Relaxed structures from a DFT study of As on Se's site at the Zn core of the 30° Shockley partial in ZnSe (F-43m)

They can include metastable forms and reference structures, such as a clean host or a free molecule. Learned potentials proposed many of the starting structures, and made any amorphous part.

The defect in the perfect supercell (AsSe287Zn288, charge -1), relaxed in r2SCAN:
576
Lattice="20.8208 -19.63 0 20.8208 19.63 0 0 0 16.0279" pbc="T T T"
Se 20.822 -17.176 0
Zn 23.132 -16.359 0
Se 16.193 -13.905 0
Se 23.134 -13.905 0
Zn 18.505 -13.089 0
Zn 25.447 -13.085 0
Se 11.565 -10.633 0
Se 18.506 -10.634 0
Se 25.446 -10.633 0
Zn 13.879 -9.817 0
Zn 20.82 -9.816 0
Se 13.879 -7.362 0
Se 20.819 -7.363 0
Se 27.761 -7.361 0
Zn 9.251 -6.544 0
Zn 16.193 -6.545 0
Zn 23.135 -6.544 -0.001
Se 9.253 -4.09 0
Se 16.192 -4.091 0
Se 23.131 -4.091 0
Se 30.066 -4.083 0.014
Zn 4.625 -3.271 0
Zn 11.566 -3.272 0
Zn 18.507 -3.273 -0.001
Se 4.627 -0.818 0
Se 11.567 -0.819 0
Se 18.507 -0.82 -0.001
Se 25.449 -0.819 -0.001
Se 32.377 -0.813 0.014
Se 39.331 -0.818 -0.001
Zn 6.939 0 0
Zn 13.88 0 0
Zn 20.822 -0.001 -0.001
Se 6.94 2.453 0
Se 13.88 2.452 0
Se 20.82 2.453 -0.001
Se 27.761 2.452 -0.001
Se 34.7 2.452 0
Zn 9.253 3.273 0
Zn 16.194 3.272 0
Zn 23.135 3.27 -0.001
Se 9.253 5.723 0
Se 16.194 5.721 0
Se 23.133 5.725 -0.001
Se 30.072 5.727 0
Zn 11.567 6.548 0
Zn 18.505 6.547 -0.001
Zn 25.447 6.542 -0.001
Zn 32.387 6.54 -0.001
Se 11.567 8.992 -0.001
Se 18.504 8.998 -0.001
Se 25.446 8.997 -0.001
Zn 13.884 9.82 0.006
Zn 20.814 9.818 -0.001
Zn 27.758 9.815 -0.001
Se 20.818 12.27 -0.002
Se 27.759 12.27 -0.001
Zn 16.172 13.1 0.002
Zn 23.127 13.087 -0.001
Se 23.136 15.541 0
Zn 18.502 16.352 0.006
Zn 20.815 19.627 0
Zn 19.658 -16.364 2.002
Se 19.662 -13.907 2.003
Se 26.605 -13.904 2.003
Zn 15.035 -13.09 2.003
Zn 21.975 -13.089 2.003
Se 15.035 -10.634 2.003
Se 21.976 -10.635 2.003
Se 28.92 -10.631 2.002
Zn 10.409 -9.816 2.003
Zn 17.349 -9.818 2.003
Zn 24.291 -9.815 2.003
Zn 31.236 -9.802 1.998
Se 10.409 -7.361 2.003
Se 17.349 -7.363 2.003
Se 24.288 -7.362 2.004
Se 31.234 -7.356 1.998
Zn 12.722 -6.545 2.003
Zn 19.663 -6.546 2.003
Zn 26.607 -6.542 2
Zn 33.557 -6.529 1.987
Se 5.784 -4.089 2.003
Se 12.723 -4.091 2.003
Se 19.661 -4.092 2.003
Se 26.591 -4.09 2.008
Se 33.534 -4.084 2.013
Zn 8.096 -3.271 2.003
Zn 15.036 -3.273 2.003
Zn 21.977 -3.273 2.002
Zn 28.913 -3.277 1.997
Zn 35.847 -3.289 1.987
Se 1.158 -0.818 2.004
Se 8.097 -0.818 2.003
Se 15.037 -0.82 2.003
Se 21.977 -0.819 2.002
Se 28.914 -0.817 2.007
Se 35.852 -0.824 1.997
Zn 3.468 0 2.004
Zn 10.41 0.001 2.003
Zn 17.351 -0.001 2.003
Zn 24.294 -0.003 2.001
Zn 31.233 0.003 1.998
Zn 38.159 -0.011 1.997
Se 38.169 2.45 2.002
Se 3.471 2.454 2.004
Se 10.41 2.453 2.004
Se 17.351 2.451 2.003
Se 24.29 2.453 2.002
Se 31.226 2.464 2.008
Zn 5.783 3.274 2.003
Zn 12.724 3.273 2.004
Zn 19.664 3.272 2.002
Zn 26.607 3.269 2.001
Zn 33.543 3.266 2
Se 12.724 5.723 2.004
Se 19.663 5.724 2.002
Se 26.603 5.725 2.002
Se 33.542 5.726 2.004
Zn 8.099 6.549 2.002
Zn 15.039 6.541 2.006
Zn 21.976 6.544 2.002
Zn 28.917 6.543 2.002
Se 15.041 8.987 2.008
Se 21.976 8.997 2.002
Se 28.916 8.999 2.003
Zn 17.348 9.82 2.004
Zn 24.288 9.816 2.002
Se 17.35 12.268 2.002
Se 24.29 12.269 2.002
Zn 19.657 13.087 2.004
Zn 26.601 13.088 2.003
Se 19.674 15.54 2.008
Zn 21.979 16.357 2.006
Se 20.819 -17.178 4.006
Zn 23.131 -16.36 4.006
Se 16.192 -13.908 4.006
Se 23.134 -13.905 4.007
Zn 18.504 -13.091 4.006
Zn 25.448 -13.085 4.006
Se 11.565 -10.633 4.007
Se 18.505 -10.636 4.007
Se 25.448 -10.632 4.007
Zn 13.879 -9.818 4.007
Zn 20.819 -9.817 4.007
Zn 27.765 -9.81 4.005
Se 13.878 -7.362 4.007
Se 20.818 -7.363 4.007
Se 27.762 -7.359 4.006
Zn 9.252 -6.543 4.006
Zn 16.192 -6.546 4.007
Zn 23.134 -6.545 4.007
Zn 30.083 -6.538 3.999
Se 9.254 -4.089 4.006
Se 16.192 -4.092 4.006
Se 23.126 -4.091 4.008
Se 30.07 -4.086 4.008
Se 37.014 -4.09 4.005
Zn 4.627 -3.271 4.008
Zn 11.567 -3.272 4.007
Zn 18.506 -3.274 4.006
Zn 25.443 -3.273 4.008
Zn 32.394 -3.277 4.003
Se 4.628 -0.817 4.007
Se 11.567 -0.818 4.007
Se 18.506 -0.821 4.006
Se 25.443 -0.817 4.008
Se 32.382 -0.817 4.008
Se 39.325 -0.82 4.005
Zn 6.939 0.002 4.007
Zn 13.881 0 4.007
Zn 20.821 -0.001 4.005
Zn 27.762 -0.002 4.005
Zn 34.698 -0.012 3.999
Se 34.698 2.45 4.006
Se 6.941 2.455 4.007
Se 13.881 2.452 4.007
Se 20.82 2.452 4.006
Se 27.757 2.456 4.008
Zn 9.254 3.276 4.007
Zn 16.195 3.27 4.008
Zn 23.135 3.271 4.005
Zn 30.072 3.274 4.008
Zn 37.01 3.263 4.005
Se 9.255 5.727 4.006
Se 16.196 5.72 4.009
Se 23.133 5.725 4.006
Se 30.07 5.731 4.008
Zn 18.508 6.544 4.007
Zn 25.447 6.543 4.005
Zn 32.386 6.541 4.007
Zn 11.569 6.55 4.006
Se 11.568 9 4.005
Se 18.508 8.995 4.007
Se 25.446 8.998 4.006
Zn 13.883 9.821 4.005
Zn 20.819 9.816 4.007
Zn 27.758 9.816 4.006
Se 13.88 12.268 4.005
Se 20.822 12.268 4.007
Se 27.76 12.27 4.006
Zn 16.192 13.088 4.005
Zn 23.131 13.086 4.007
Se 23.139 15.54 4.009
Zn 18.501 16.353 4.005
Zn 20.814 19.626 4.006
Zn 19.659 -16.363 6.01
Se 19.662 -13.907 6.01
Se 26.605 -13.903 6.01
Zn 15.034 -13.092 6.01
Zn 21.976 -13.088 6.01
Se 15.035 -10.636 6.01
Se 21.977 -10.634 6.01
Se 28.919 -10.63 6.01
Zn 10.408 -9.816 6.01
Zn 17.348 -9.819 6.01
Zn 24.292 -9.814 6.01
Se 10.409 -7.361 6.01
Se 17.348 -7.364 6.01
Se 24.291 -7.361 6.01
Se 31.231 -7.358 6.01
Zn 12.722 -6.545 6.01
Zn 19.662 -6.546 6.01
Zn 26.609 -6.542 6.01
Zn 33.551 -6.541 6.01
Se 5.787 -4.089 6.01
Se 12.723 -4.09 6.01
Se 19.658 -4.092 6.01
Se 26.599 -4.088 6.01
Se 33.544 -4.09 6.01
Zn 8.098 -3.27 6.01
Zn 15.036 -3.273 6.01
Zn 21.973 -3.273 6.01
Zn 28.92 -3.274 6.01
Zn 35.858 -3.279 6.01
Se 1.156 -0.818 6.01
Se 8.098 -0.817 6.01
Se 15.037 -0.82 6.01
Se 21.974 -0.819 6.01
Se 28.913 -0.816 6.01
Se 35.853 -0.821 6.01
Zn 3.466 0 6.01
Zn 10.411 0.002 6.01
Zn 17.352 -0.003 6.01
Zn 24.29 0 6.01
Zn 31.233 -0.003 6.01
Zn 38.164 -0.009 6.01
Se 17.352 2.449 6.01
Se 3.47 2.454 6.01
Se 10.411 2.455 6.01
Se 24.288 2.455 6.01
Se 31.226 2.456 6.01
Se 38.168 2.45 6.01
Zn 5.782 3.274 6.01
Zn 12.725 3.275 6.01
Zn 19.665 3.271 6.01
Zn 26.603 3.271 6.01
Zn 33.543 3.264 6.01
Se 12.724 5.726 6.01
Se 19.665 5.723 6.01
Se 26.601 5.727 6.01
Se 33.542 5.723 6.01
Zn 8.099 6.549 6.01
Zn 15.038 6.546 6.01
Zn 21.977 6.543 6.01
Zn 28.914 6.547 6.01
Se 15.038 8.995 6.01
Se 21.978 8.996 6.01
Se 28.915 9.002 6.01
Zn 10.415 9.823 6.01
Zn 17.35 9.817 6.01
Zn 24.289 9.815 6.01
Se 17.351 12.267 6.01
Se 24.292 12.268 6.01
Zn 19.661 13.086 6.01
Zn 26.602 13.087 6.01
Se 19.665 15.54 6.01
Zn 21.974 16.357 6.01
Se 20.819 -17.178 8.014
Zn 23.131 -16.36 8.014
Se 16.192 -13.908 8.014
Se 23.134 -13.905 8.014
Zn 18.504 -13.091 8.014
Zn 25.448 -13.085 8.014
Se 11.565 -10.633 8.013
Se 18.505 -10.636 8.013
Se 25.448 -10.632 8.014
Zn 13.879 -9.818 8.013
Zn 20.819 -9.817 8.013
Zn 27.765 -9.81 8.015
Se 13.878 -7.362 8.014
Se 20.818 -7.363 8.013
Se 27.762 -7.359 8.014
Zn 9.252 -6.543 8.014
Zn 16.192 -6.546 8.014
Zn 23.134 -6.545 8.014
Zn 30.083 -6.538 8.021
Se 9.254 -4.089 8.014
Se 16.192 -4.092 8.014
Se 23.126 -4.091 8.012
Se 30.07 -4.086 8.012
Se 37.014 -4.09 8.015
Zn 4.627 -3.271 8.013
Zn 11.567 -3.272 8.014
Zn 18.506 -3.274 8.014
Zn 25.443 -3.273 8.012
Zn 32.394 -3.277 8.017
Se 4.628 -0.817 8.013
Se 11.567 -0.818 8.013
Se 18.506 -0.821 8.014
Se 25.443 -0.817 8.012
Se 32.382 -0.817 8.012
Se 39.325 -0.82 8.015
Zn 6.939 0.002 8.013
Zn 13.881 0 8.013
Zn 20.821 -0.001 8.015
Zn 27.762 -0.002 8.015
Zn 34.698 -0.012 8.021
Se 34.698 2.45 8.014
Se 6.941 2.455 8.013
Se 13.881 2.452 8.013
Se 20.82 2.452 8.014
Se 27.757 2.456 8.012
Zn 9.254 3.276 8.014
Zn 16.195 3.27 8.013
Zn 23.135 3.271 8.015
Zn 30.072 3.274 8.012
Zn 37.01 3.264 8.015
Se 9.255 5.727 8.014
Se 16.196 5.72 8.011
Se 23.133 5.725 8.015
Se 30.07 5.731 8.012
Zn 18.508 6.544 8.013
Zn 25.447 6.543 8.015
Zn 32.386 6.541 8.014
Zn 11.569 6.55 8.014
Se 11.568 9 8.015
Se 18.508 8.995 8.013
Se 25.446 8.998 8.015
Zn 13.883 9.821 8.015
Zn 20.819 9.816 8.013
Zn 27.758 9.816 8.015
Se 13.88 12.268 8.015
Se 20.822 12.268 8.013
Se 27.76 12.27 8.014
Zn 16.192 13.088 8.016
Zn 23.131 13.086 8.013
Se 23.139 15.54 8.011
Zn 18.501 16.353 8.015
Zn 20.814 19.626 8.014
Zn 19.658 -16.364 10.018
Se 19.662 -13.907 10.017
Se 26.605 -13.904 10.017
Zn 15.035 -13.09 10.017
Zn 21.975 -13.089 10.017
Se 15.035 -10.634 10.017
Se 21.976 -10.635 10.017
Se 28.92 -10.631 10.018
Zn 10.409 -9.816 10.017
Zn 17.349 -9.818 10.017
Zn 24.291 -9.815 10.017
Zn 31.236 -9.802 10.023
Se 10.409 -7.361 10.017
Se 17.349 -7.363 10.017
Se 24.288 -7.362 10.017
Se 31.234 -7.356 10.023
Zn 12.722 -6.545 10.017
Zn 19.663 -6.546 10.017
Zn 26.607 -6.542 10.02
Zn 33.557 -6.529 10.033
Se 5.784 -4.089 10.017
Se 12.723 -4.091 10.017
Se 19.661 -4.092 10.017
Se 26.592 -4.09 10.012
Se 33.534 -4.084 10.007
Zn 8.096 -3.271 10.017
Zn 15.036 -3.273 10.017
Zn 21.977 -3.273 10.018
Zn 28.913 -3.277 10.023
Zn 35.847 -3.289 10.033
Se 1.158 -0.818 10.016
Se 8.097 -0.818 10.017
Se 15.037 -0.82 10.017
Se 21.977 -0.819 10.018
Se 28.914 -0.817 10.013
Se 35.852 -0.824 10.023
Zn 3.468 0 10.017
Zn 10.41 0.001 10.017
Zn 17.351 -0.001 10.018
Zn 24.294 -0.003 10.019
Zn 31.233 0.004 10.022
Zn 38.159 -0.011 10.023
Se 38.169 2.45 10.018
Se 3.471 2.454 10.017
Se 10.41 2.453 10.017
Se 17.351 2.451 10.017
Se 24.29 2.453 10.018
Se 31.226 2.464 10.012
Zn 5.783 3.274 10.017
Zn 12.724 3.273 10.017
Zn 19.664 3.272 10.018
Zn 26.607 3.269 10.019
Zn 33.543 3.266 10.021
Se 12.724 5.723 10.016
Se 19.663 5.724 10.018
Se 26.603 5.725 10.018
Se 33.542 5.726 10.016
Zn 8.099 6.549 10.018
Zn 15.039 6.541 10.014
Zn 21.976 6.544 10.018
Zn 28.917 6.543 10.018
Se 15.041 8.987 10.012
Se 21.976 8.997 10.018
Se 28.916 8.999 10.018
Zn 17.348 9.82 10.016
Zn 24.287 9.816 10.018
Se 17.35 12.268 10.018
Se 24.29 12.269 10.018
Zn 19.657 13.087 10.017
Zn 26.601 13.088 10.018
Se 19.674 15.54 10.012
Zn 21.979 16.357 10.015
Se 20.822 -17.176 12.02
Zn 23.132 -16.359 12.02
Se 16.193 -13.905 12.02
Se 23.134 -13.905 12.02
Zn 18.505 -13.089 12.021
Zn 25.447 -13.085 12.021
Se 11.565 -10.633 12.021
Se 18.506 -10.634 12.02
Se 25.446 -10.633 12.02
Zn 13.879 -9.817 12.021
Zn 20.82 -9.816 12.021
Zn 27.762 -9.809 12.022
Se 13.879 -7.362 12.021
Se 20.819 -7.363 12.02
Se 27.761 -7.361 12.02
Zn 9.251 -6.544 12.021
Zn 16.193 -6.545 12.021
Zn 23.135 -6.544 12.021
Zn 30.084 -6.528 12.038
Se 9.253 -4.09 12.021
Se 16.192 -4.091 12.021
Se 23.131 -4.091 12.021
Se 30.065 -4.083 12.006
Se 37.03 -4.084 12.022
Zn 4.625 -3.271 12.021
Zn 11.566 -3.272 12.021
Zn 18.507 -3.273 12.021
Zn 25.451 -3.275 12.023
Se 4.627 -0.818 12.02
Se 11.567 -0.819 12.021
Se 18.507 -0.82 12.021
Se 25.449 -0.819 12.021
Se 32.377 -0.813 12.006
Se 39.331 -0.818 12.021
Zn 6.939 0 12.02
Zn 13.88 0 12.021
Zn 20.822 -0.001 12.021
Zn 27.771 -0.008 12.025
Zn 34.689 -0.016 12.038
Se 6.94 2.453 12.02
Se 13.88 2.452 12.02
Se 20.82 2.453 12.021
Se 27.761 2.452 12.021
Se 34.7 2.452 12.02
Zn 9.253 3.273 12.02
Zn 16.194 3.272 12.021
Zn 23.135 3.27 12.021
Zn 30.078 3.268 12.023
Zn 37.009 3.266 12.022
Se 9.253 5.723 12.02
Se 16.194 5.721 12.02
Se 23.133 5.725 12.021
Se 30.072 5.727 12.021
Zn 11.567 6.548 12.02
Zn 18.505 6.547 12.021
Zn 25.447 6.542 12.021
Zn 32.387 6.54 12.021
Se 11.567 8.992 12.022
Se 18.504 8.998 12.022
Se 25.446 8.997 12.021
Zn 13.883 9.82 12.015
Zn 20.814 9.818 12.021
Zn 27.758 9.815 12.021
Se 13.879 12.25 12.022
Se 20.818 12.27 12.022
Se 27.759 12.27 12.021
Zn 16.172 13.1 12.019
Zn 23.127 13.087 12.021
Se 23.136 15.541 12.02
Zn 18.502 16.352 12.015
Zn 20.815 19.627 12.02
Zn 32.432 -3.304 12.1
Zn 19.664 -16.357 14.024
Se 19.665 -13.902 14.024
Se 26.601 -13.908 14.024
Zn 15.035 -13.091 14.024
Zn 21.977 -13.086 14.024
Se 15.036 -10.634 14.024
Se 21.977 -10.632 14.024
Se 28.91 -10.642 14.024
Zn 10.409 -9.816 14.024
Zn 17.349 -9.817 14.024
Zn 24.292 -9.813 14.024
Zn 31.224 -9.809 14.024
Se 10.409 -7.361 14.024
Se 17.349 -7.363 14.024
Se 24.289 -7.361 14.024
Se 31.232 -7.379 14.024
Zn 12.722 -6.545 14.024
Zn 19.664 -6.545 14.024
Zn 26.609 -6.542 14.024
Zn 33.544 -6.446 14.024
Se 5.784 -4.089 14.024
Se 12.723 -4.09 14.024
Se 19.662 -4.091 14.024
Se 26.603 -4.089 14.024
As 33.544 -4.089 14.024
Zn 8.095 -3.271 14.024
Zn 15.036 -3.273 14.024
Zn 21.978 -3.274 14.024
Zn 28.938 -3.288 14.024
Zn 35.767 -3.305 14.024
Se 1.157 -0.818 14.024
Se 8.097 -0.818 14.024
Se 15.037 -0.82 14.024
Se 21.977 -0.819 14.024
Se 28.923 -0.823 14.024
Se 35.873 -0.814 14.024
Zn 3.466 -0.001 14.024
Zn 10.409 0.001 14.024
Zn 17.351 -0.001 14.024
Zn 24.296 -0.004 14.024
Zn 31.252 -0.015 14.024
Zn 38.163 0.003 14.024
Se 3.469 2.453 14.024
Se 10.41 2.452 14.024
Se 17.351 2.451 14.024
Se 24.291 2.452 14.024
Se 31.229 2.454 14.024
Se 38.177 2.462 14.024
Zn 5.781 3.27 14.024
Zn 12.724 3.274 14.024
Zn 19.664 3.273 14.024
Zn 26.608 3.268 14.024
Zn 33.544 3.265 14.024
Se 12.723 5.723 14.024
Se 19.663 5.725 14.024
Se 26.603 5.725 14.024
Se 33.543 5.726 14.024
Zn 8.094 6.542 14.024
Zn 15.037 6.547 14.024
Zn 21.975 6.545 14.024
Zn 28.917 6.542 14.024
Se 15.035 8.991 14.024
Se 21.975 8.998 14.024
Se 28.916 8.998 14.024
Zn 17.341 9.826 14.024
Zn 24.287 9.816 14.024
Se 17.342 12.273 14.024
Se 24.289 12.269 14.024
Zn 19.648 13.09 14.024
Zn 26.6 13.087 14.024
Se 19.667 15.543 14.024
Zn 21.972 16.356 14.024
Zn 32.433 -3.304 15.948
Zn 27.763 -9.809 16.026
Zn 30.084 -6.528 16.01
Se 37.03 -4.084 16.026
Zn 25.451 -3.275 16.025
Zn 27.771 -0.008 16.023
Zn 34.689 -0.016 16.01
Zn 30.078 3.268 16.025
Zn 37.009 3.266 16.026
Se 13.879 12.25 16.026
